When CeOs2Si2 (I4/mmm) is calculated with HSE, the theoretical VBM–CBM gap is 0.00 eV.

When SnCd3S4 (I-42m) is calculated with DFT-LDA, the ΔEf is -0.56 eV/atom.

We ran GGA-PBEsol on a lead-on-germanium substitution (site 1 of 5) in Sn5Ge5Si2 (P3m1) (1 in 15) and found that its substitution energy E_sub is 0.71 eV.

We ran GGA-PBEsol on the (11-20) surface of InGa2BAs4 (R3m) (9.8 Å film) and found that its surface energy is 0.39 J/m².

When Ca substituting for Ba (site 2 of 2) in Ba3ZrFe2O9 (P-3m1) (1 in 9) is calculated with r2SCAN+rVV10, the total spin magnetic moment of the cell is 24 μB.

We ran rVV10 on Ti6GeSi2 (P-62m) and found that its density of states N(E) averaged over approximately EF ± 0.2 eV is 0.631 states/eV per atom.

We ran HSE on an iron-on-copper substitution (14-fold site) in WRuCu2Al6 (C2) (1 in 6) and found that its substitution energy E_sub is 0.76 eV.

We ran r²SCAN on a platinum-on-nickel substitution in Y2NiZn (Fm-3m) (1 in 8) and found that its a-axis lattice constant is 6.943 Å, its average distance from the dopant site to its 8 nearest neighbors is 3.026 Å and its per-atom volume change ΔV/V0 is 0.587 %.